First-principles data

compound & space group & case & method & remark & isotropic hyperfine parameter a(⁶⁹Ga) [MHz] & anisotropic part (A∥ − a_iso)/2 of the ⁶⁹Ga hyperfine interaction [MHz] \\
\hline
zinc-blende GaAs & F-43m & O on As's site next to Sn on Ga's site, charge +1, spin 1/2, about C3v symmetry, nucleus: Ga with 4 As at 2.44 to 2.47 Å, 4.15 Å from the atom with the most spin, mean of 3 alike & PBEsol on HSE06 geometries & this charge is never the stable one; the isotropic part lacks core polarization & 21.0 & 6.01 \\
wurtzite GaN & - & Va_Ga-Mn_Ga associate, charge -2, spin 3/2, about Cs symmetry, nucleus: Ga with 4 N at 1.92 to 1.96 Å, 3.17 Å from the atom with the most spin, mean of 2 alike & PBEsol on HSE06 geometries & may be spin-contaminated; the isotropic part lacks core polarization & 53.5 & 3.08 \\
beta-Ga2O3 & No. 12 & Hg_Ga, charge +1, spin 1, on the Ga site with 6 O at a mean 2.00 Å, about Cs symmetry, nucleus: Ga with 4 O at 1.82 to 1.86 Å, 3.39 Å from the atom with the most spin, mean of 2 alike & DFT-HSE06 & the isotropic part lacks core polarization & -19.2 & 0.95 \\
HfZrO4 & No. 7 & Ga_Hf-Al_Zr associate, polar orthorhombic phase, Hf and Zr in alternate (001) planes, charge -1, spin 1/2, about C1 symmetry, nucleus: Ga with 5 O at 1.92 to 2.12 Å, part of the defect, 2.31 Å from the atom with the most spin & PBEsol on HSE06 geometries & this charge is never the stable one; the isotropic part lacks core polarization & -25.7 & -0.16 \\
zincblende GaP & No. 216 & S_P-N_P associate, charge 0, spin 1/2, about Cs symmetry, nucleus: Ga with 3 P at 2.34 to 2.35 Å and 1 S at 2.40 Å, 4.31 Å from the atom with the most spin & DD-PBE0 on HSE06 geometries & this charge is never the stable one; the isotropic part lacks core polarization & 199 & 7.32 \\